Calculated properties

carbon (#227), substitutional Cd, charge 0, spin 1, about C3v symmetry, nucleus: C with 4 C at 1.51 to 1.55 Å, 2.28 Å from the atom with the most spin, mean of 3 alike | r²SCAN on HSE06 geometries (remark: in a test radical the isotropic part was over 25% off the all-electron value) | carbon-13 contact hyperfine coupling: 13.6 MHz | ¹³C anisotropic hyperfine parameter b (A∥ = a + 2b): 2.00 MHz
4H-silicon carbide, pair made of vanadium at the Si position and Cl at the C position, 4H polytype, charge +1, spin 3/2, on the quasi-cubic site of C and the quasi-cubic site of Si, about Cs symmetry, nucleus: C with 4 Si at 1.86 to 1.89 Å, 6.65 Å from the atom with the most spin, mean of 2 alike | HSE | carbon-13 contact hyperfine coupling: 12.0 MHz | ¹³C anisotropic hyperfine parameter b (A∥ = a + 2b): 0.43 MHz | integrated spin magnetization in the atom's Voronoi volume: 0.016 electrons | site-projected net spin of s character (PAW sphere): 0.005 electrons | p-projected spin magnetization within the atom's PAW sphere: 0.006 electrons